Simulation summary

Q: What does r²SCAN on HSE06 geometries give for Au on Ga's site in β-Ga2O3 [C2/m] (charge -1, spin 1/2, on the Ga site with 6 O at a mean 2.00 Å, about C1 symmetry, nucleus: Ga with 6 O at 1.94 to 2.10 Å, 3.16 Å from the atom with the most spin) (remark: the isotropic part lacks core polarization; in a test radical the isotropic part was over 25% off the all-electron value)?
A: The ⁶⁹Ga isotropic hyperfine coupling is -21.9 MHz and the axial hyperfine coupling constant b of ⁶⁹Ga (with A∥ = a + 2b) is -0.28 MHz.

Task: estimate the DD-PBE0 on HSE06 geometries result for B on Ga's site next to O on As's site in zinc-blende GaAs [F-43m] (charge 0, spin 1/2, about C3v symmetry, nucleus: Ga with 4 As at 2.44 to 2.49 Å, 3.9 Å from the atom with the most spin, mean of 6 alike) (remark: this charge is never the stable one; the isotropic part lacks core polarization).
Answer: ⁶⁹Ga isotropic hyperfine coupling 48.2 MHz and axial hyperfine coupling constant b of ⁶⁹Ga (with A∥ = a + 2b) 1.38 MHz

Task: estimate the hybrid DFT (HSE06) result for the $\mathrm{Be_{Ga}}$-$\mathrm{Fe_{Ga}}$ associate in GaN (charge -1, spin 5/2, about C1 symmetry, nucleus: Ga with 4 N at 1.95 Å, 3.17 Å from the atom with the most spin) (remark: the isotropic part lacks core polarization).
Answer: ⁶⁹Ga isotropic hyperfine coupling 6.39 MHz and axial hyperfine coupling constant b of ⁶⁹Ga (with A∥ = a + 2b) 0.94 MHz

Q: What does hybrid DFT (HSE06) give for the $\mathrm{O_{P}}$-$\mathrm{Zn_{Ga}}$ associate in GaP (charge -1, spin 1/2, about Cs symmetry, nucleus: Ga with 4 P at 2.35 to 2.37 Å, 3.92 Å from the atom with the most spin, mean of 2 alike) (remark: this charge is never the stable one; the isotropic part lacks core polarization)?
A: The ⁶⁹Ga isotropic hyperfine coupling is 146 MHz and the axial hyperfine coupling constant b of ⁶⁹Ga (with A∥ = a + 2b) is 5.72 MHz.